Computed values

Compound & Symmetry & Case & Functional & Result \\
\hline
CaLaAu2Pb2 & P-3m1 & - & DFT-HSE06 & D(E) averaged from about 0.2 eV below to about 0.2 eV above EF 0.326 states/eV per atom \\
LuAg2 & P6/mmm & - & DFT-PBEsol & D(E) averaged from about 0.2 eV below to about 0.2 eV above EF 0.646 states/eV per atom; Fermi-surface average of vF 5.667 10⁵ m/s; shear modulus (VRH average) 25.28 GPa; isotropic Young's modulus in the Voigt–Reuss–Hill (VRH) scheme 68.95 GPa; c11 151.6 GPa; c12 109.7 GPa \\
Ni3Sb2 & Ibam & on the lattice of Pd3Sb2 & DFT-HSE06 & D(E) averaged from about 0.2 eV below to about 0.2 eV above EF 0.396 states/eV per atom \\
NiAs-type IrSn & - & at 6 GPa & DFT (LDA) & D(E) averaged from about 0.2 eV below to about 0.2 eV above EF 0.371 states/eV per atom; Fermi-surface average of vF 8.153 10⁵ m/s \\